DFT results

Task: estimate the PBEsol result for the (1 1 0) surface of NiPd₂Pt₂Fe₅ (space group P4mm) (7.5 Å thick film).
Answer: net moment 1.69 μB per atom

Task: estimate the r²SCAN result for a substitutional Sb impurity at the Pt site (site 1 of 2) in D024 Pt₃Ti (1 out of 24).
Answer: density of states within about 0.4 eV of the Fermi level 0.594 states/eV per atom

Q: What does r²SCAN give for the (001) surface of IrIn2O6 (space group P42/mnm) (14.7 Å film)?
A: The net moment is 0.26 μB per atom.

Task: estimate the r²SCAN result for the (1 1 0) surface of Al₅PtRh₄ (space group P4/mmm) (8.3 Å thick film).
Answer: surface energy 1.85 J/m²

Task: estimate the PBEsol result for Fe₆Ti₇ (space group R3̄m).
Answer: net moment 0.40 μB per atom

Q: What does HSE06 give for the (1 1 0) surface of CuAgLa₂ (space group P4/mmm) (7.9 Å thick film)?
A: The density of states within about 0.2 eV of the Fermi level is 0.849 states/eV per atom.

Task: estimate the HSE06 result for ULiN₂ (space group I4₁/amd).
Answer: net moment 0.25 μB per atom

Q: What does HSE12s give for the (0 1 0) surface of PtIr₂ (space group Cmcm) (11.6 Å thick film) (remark: doubtful: it includes the strain energy of another functional's geometry)?
A: The surface energy is 2.45 J/m².

Task: estimate the r²SCAN result for the (1 0 0) surface of NiRh₄ (space group I4/m) (8.8 Å thick film).
Answer: mean distance to the nearest neighbour 2.593 Å, distance between the film's outermost nuclei 8.058 Å and shortest distance between two atoms 2.562 Å

Task: estimate the HISS result for HgNa₂K₂As₂ (space group R3̄m).
Answer: calculated band gap 1.50 eV

Q: What does BEEF-vdW give for the (1 1 0) surface of Cr₄Mo (space group I4/m) (9.1 Å thick film) (remark: doubtful: it includes the strain energy of another functional's geometry)?
A: The surface energy is 3.48 J/m².

Q: What does r²SCAN give for a neutral Al vacancy (next to 5 Al, 4 Cu and 2 Ru) in RuCu4Al5 (space group Cm) (30-atom cell)?
A: The density of states within about 0.4 eV of the Fermi level is 0.336 states/eV per atom.

Task: estimate the HSEsol result for the (110) surface of V2Ir3Zn (space group P4/mmm) (7.9 Å film) (remark: doubtful: it includes the strain energy of another functional's geometry).
Answer: surface energy 3.06 J/m²

Q: What does HSE06 give for the (0 1 0) surface of V₃S₄ (space group C2/m) (6.4 Å thick film) (remark: not the ground state)?
A: The ionization potential is 5.66 eV.

Q: What does LDA give for a substitutional In impurity at the Bi site in BiPt₂Se₃ (space group R3̄m) (1 out of 4)?
A: The density of states within about 0.4 eV of the Fermi level is 0.388 states/eV per atom.

Task: estimate the PBEsol result for a substitutional Mo impurity at the Sc site in hexagonal delafossite CuScO₂ (1 out of 8).
Answer: net spin moment of the cell 3 μB and largest spin moment on one atom 1.765 μB